With r²SCAN on HSE06 geometries, we obtain for the Al-Ta pair (Al_Zr–Ta_Zr) in baddeleyite (zirconium(IV) oxide) (charge +1, spin 1/2, about C1 symmetry, nucleus: Al with 6 O at 1.85 to 2.07 Å, part of the defect, 2.07 Å from the atom with the most spin) (remark: a lower, rearranged state exists; the isotropic part lacks core polarization) a ²⁷Al Fermi contact coupling A_iso of -17.3 MHz and a ²⁷Al anisotropic hyperfine constant b (A∥ = a + 2b) of 0.71 MHz.